Q: What does HSE06 + one-dimensional multiphonon theory give for a defect pair of a Ga monovacancy and S incorporated on the As sublattice in ZB AsGa (net spin 1 μB at charge -1 and 0 μB at charge -2) (remark: from an extrapolated curve; other routes probably dominate; such values missed their lab check badly, and real capture can be far faster)?
A: The direct multiphonon-emission cross section for valence-band hole capture at room temperature, q = -2 is 1.3e-16 cm², the direct multiphonon-emission cross section for valence-band hole capture at 150 K, q = -2 is 3.1e-18 cm², the direct multiphonon-emission cross section for valence-band hole capture at 450 K, q = -2 is 1.1e-15 cm², the direct multiphonon rate coefficient for hole capture at room temperature into the defect with initial charge q = -2 is 2e-09 cm³/s and the apparent activation energy E_σ for hole capture at charge -2, from the cross-section near 300 K is 0.14 eV.

Task: estimate the HSE06 at r2SCAN's lattice result for P on In's site next to S on P's site in zinc-blende InP [F-43m] (charge +1, C3v symmetry) (remark: further local modes may be missing).
Answer: ⟨d(P–P)⟩ over 3 P neighbors of the defect P (64-site cell, single k-point) 2.267 Å and mean S–In distance over 3 neighbors of the defect S atom in a 64-site cell with one k-point 2.516 Å

Q: What does hybrid DFT (HSE06) give for Al2O3/Al0.25Ga0.75N(0001) interface with a nearby aluminum vacancy (4.1 Å into the Al0.25Ga0.75N from interface 2, the N face, (000-1), of Al0.25Ga0.75N against Al2O3, at a site bonded to 4 N) (remark: one site in one model; the defect moves or rebonds away from this site; not converged with the cell's size; this method missed its lab check)?
A: The E(+4/+3) − E_V, with E_V of Al0.25Ga0.75N is 0.26 eV, the conduction band minimum of Al0.25Ga0.75N minus the (+4/+3) charge transition level is 3.45 eV, the Fermi level above the amorphous Al2O3 VBM at which charge states +4 and +3 have equal formation energy is 1.30 eV and the E_CBM(a-Al2O3) − ε(+4/+3) is 4.14 eV.

Task: estimate the DFT (r2SCAN) result for a defect pair of a native C interstitial and Al incorporated on the Si sublattice in 4H-CSi (4H polytype, charge +3, Cs symmetry, local vibrational mode: the 7th highest of 7 found about its light atoms, shared by the defect's Al and C, in a phonon gap) (remark: further local modes may be missing).
Answer: KE(defect C)/KE(mode) 0.39, kinetic energy fraction of the mode localized on a C neighbor at 2.12 Å from the defect Al 0.23, KE(defect Al)/KE(mode) 0.18, fractional contribution to the mode kinetic energy from one C neighbor 1.32 Å from the defect's C 0.03 and inclination to the c axis of the motion of the carbon atom in the defect 50 °